Formula; Symmetry; Theory; Distance to the convex hull [meV atom⁻¹]; Crystal binding energy relative to isolated atoms [eV atom⁻¹]; Mass per unit volume [g/cm^3]
Ca2ZrTiGe2O10; P-1; r²SCAN; 5; 6.09; 4.31